Simulation summary

We ran HSE on In₃PSb₂ (010) (Cm) (slab thickness = 6.7 Å) and found that its ionization potential is 4.96 eV.
When an atomically thin sheet of ordered HfS₁.₅Se₀.₅ is calculated with TASK, the ionization potential is 6.53 eV.
We ran r²SCAN on a (10-10) slab of silver monofluoride (AgF) (P6₃/mmc) (slab thickness = 7.9 Å) and found that its ionization potential is 5.33 eV.
When ordered K₀.₆Na₀.₄I (010) (Immm) (slab thickness = 13.7 Å) is calculated with HSE, the ionization potential is 6.40 eV.
When an atomically thin sheet of Mo₄S₅Se₂Te (Pm) (2 monolayers) is calculated with rVV10 (remark: doubtful), the ionization potential is 4.80 eV.
When a (110) slab of ordered Hg₀.₅Zn₀.₅S (~8 Å thick, indexed on the ordered crystal's axes, outermost S replaced by Se) is calculated with vdW-DF2, the ionization potential is 5.97 eV.
When a (100) slab of Cd₂HgTe₃ (cadmium mercury telluride) (Cmc2₁) (slab thickness = 13.8 Å) is calculated with r²SCAN, the ionization potential is 5.38 eV.
We ran LDA on AlGaNAs (110) (P222₁) (slab thickness = 7.1 Å) and found that its ionization potential is 5.01 eV.
We ran GGA-PBEsol on a (110) slab of Ag₂Cu₃F₈ (silver copper fluoride) (C2/m) (slab thickness = 10.2 Å) and found that its ionization potential is 6.45 eV.
When AuLaAsH (11-20) (P3m1) (slab thickness = 6.5 Å) is calculated with GGA-PBEsol, the ionization potential is 4.22 eV.
When AlGa₃P₂Sb₂ (11-20) (R3m) (slab thickness = 4.1 Å) is calculated with GGA-PBEsol, the ionization potential is 5.31 eV.
When a (10-11) slab of tungsten dinitride (WN₂) (P6₄22) (slab thickness = 15.8 Å) is calculated with HSE, the ionization potential is 5.67 eV.
When a (110) slab of CsUAuSe₃ (cesium uranium gold selenide) (Cmcm) (slab thickness = 12.0 Å) is calculated with r²SCAN, the ionization potential is 4.58 eV.
When ordered Mg₀.₅Cd₀.₅S (010) (Pmmn) (slab thickness = 13.2 Å) is calculated with MS2, the ionization potential is 5.46 eV.
We ran r²SCAN on a (100) slab of cadmium diarsenide (CdAs₂) (P4₁2₁2) (slab thickness = 8.4 Å) and found that its ionization potential is 4.48 eV.
We ran HSE on a (11-20) slab of BaGaSnH (barium gallium tin hydride) (P3m1) (slab thickness = 11.3 Å) and found that its ionization potential is 3.94 eV.